Computed values

formula & space group & system & functional & largest displacement of a host atom [Å] \\
\hline
Mg$_2$Zn$_2$S$_3$Se & P3m1 & neutral native Mg interstitial, 32-atom cell & GGA-PBEsol & 2.838 \\
magnesium zinc oxide (MgZn$_5$O$_6$) & Cm & neutral native Zn interstitial, 24-atom cell & GGA-PBE & 0.563 \\
Ga8Se5S3 & P3m1 & neutral Ga interstitial, 48-atom cell & r²SCAN+D3(BJ) & 0.290 \\
Al8C3Si3 & P1 & neutral Si interstitial, 28-atom cell & GGA-PBEsol & 2.102 \\
orthorhombic tin monosulfide & Pnma & neutral H interstitial defect, 32-atom cell & rVV10 & 0.412 \\
SiGe$_3$N$_4$O$_2$ & P1 & neutral H interstitial defect, 30-atom cell & GGA-PBEsol & 0.210 \\
indium copper gallium oxide (InCuGa$_2$O$_4$) & P-6m2 & neutral native O interstitial, 32-atom cell & GGA-PBEsol & 0.203 \\
barium orthotitanate (Ba$_2$TiO$_4$) & I4/mmm & neutral H interstitial defect, 35-atom cell & GGA-PBE & 0.050 \\
In$_2$Ga$_2$Se$_3$Te & P3m1 & neutral native Te interstitial, 32-atom cell & PBE+D3(BJ) & 2.608 \\
Ge3Si7 & Cm & neutral Ge interstitial, 30-atom cell & GGA-PBEsol & 1.462 \\
Th-Ni compound ThNi$_2$ & Fd-3m & neutral B interstitial defect, 24-atom cell & r2SCAN meta-GGA & 0.388 \\
SnGeO$_4$ & P-3m1 & neutral H interstitial defect, 24-atom cell & rVV10 & 0.352 \\
Al2InGaO6 & P-3m1 & neutral O interstitial, 30-atom cell & GGA-PBE & 0.711 \\
diamond cubic Si & Fd-3m & neutral O interstitial, 32-atom cell & GGA-PBEsol & 0.408 \\
hafnium zirconium oxide (Hf$_3$ZrO$_8$) & I-42m & neutral O vacancy (next to 2 Hf), 24-atom cell & GGA-PBEsol & 0.106 \\
NaV3O8 & P21/m & neutral O vacancy (site 1 of 8), 48-atom cell & GGA-PBEsol & 0.247 \\
SnSi$_5$C$_6$ & P31m & neutral H interstitial defect, 36-atom cell & GGA-PBE & 0.505 \\
Ti-W-Al compound TiWAl$_6$ & P4/mmm & neutral C interstitial defect, 32-atom cell & GGA-PBE & 0.111 \\
TiVC2 & R-3m & neutral C interstitial, 28-atom cell & GGA-PBE & 1.623 \\
magnesium zinc oxide (Mg$_2$ZnO$_3$) & P-3m1 & neutral H interstitial defect, under +3% of biaxial strain in the (0001) plane ({111} on the underlying cubic axes), 24-atom cell & GGA-PBEsol & 0.299 \\
SiCO$_4$ & C222$_1$ & neutral native O interstitial, 24-atom cell & GGA-PBE & 0.675 \\
cesium scandium vanadium oxide (Cs$_3$ScV$_2$O$_8$) & P-3m1 & neutral O vacancy (4-fold site), 28-atom cell & GGA-PBE & 0.621 \\
zinc cadmium aluminum oxide (ZnCdAl$_4$O$_8$) & F-43m & neutral H interstitial defect, 28-atom cell & GGA-PBE & 0.683 \\
t-zirconia & - & neutral O vacancy, 24-atom cell & r2SCAN meta-GGA & 0.086 \\
L12 Pd$_3$Sn & - & neutral native Sn interstitial, 32-atom cell & GGA-PBE & 0.655 \\
molybdenum (Mo) & - & neutral H interstitial defect, 32-atom cell & GGA-PBE & 0.076 \\
Cu2SeTe & Pmm2 & neutral Se interstitial, 32-atom cell & r²SCAN+D3(BJ) & 0.432 \\
Sb$_6$STe$_8$ & P-1 & neutral native Te interstitial, 30-atom cell & PBE+D3(BJ) & 1.434 \\
CuRh2S4 & I41/amd & neutral S interstitial, 28-atom cell & GGA-PBEsol & 0.897 \\
germanium dioxide (GeO$_2$) & Pa-3 & neutral native O interstitial, 24-atom cell & GGA-PBE & 0.566 \\
cubic hafnium(IV) nitride & - & neutral native N interstitial, 28-atom cell & r2SCAN meta-GGA & 0.528 \\
Hf$_4$Al$_2$CN & P-3m1 & neutral native Al interstitial, 32-atom cell & GGA-PBEsol & 0.894 \\